Calculated properties

Within HSE06, the (110) surface of SiSn (space group Pnnm) (9.8 Å film, hydrogen-capped) is found to have a z_max − z_min of the non-H nuclei in the slab of 9.801 angstrom and a minimum pair distance r_min (H atoms omitted) of 2.336 angstrom.
the ordered Sn₀.₅Ge₀.₅(101̄0) surface (space group P6₃mc, #186) (11.2 Å film, hydrogen-capped) was studied in r2SCAN, where its z_max − z_min of the non-H nuclei in the slab equals 9.875 angstrom and its minimum pair distance r_min (H atoms omitted) equals 2.633 angstrom.
Within HSE06, the ordered Si₀.₅Ge₀.₅(100) surface (space group C2, #5) (3.5 Å film, hydrogen-capped) is found to have a z_max − z_min of the non-H nuclei in the slab of 2.809 angstrom and a minimum pair distance r_min (H atoms omitted) of 2.327 angstrom.
the Si(311) surface (9.8 Å film, hydrogen-capped) was studied in HSE06, where its z_max − z_min of the non-H nuclei in the slab equals 8.564 angstrom and its minimum pair distance r_min (H atoms omitted) equals 2.344 angstrom.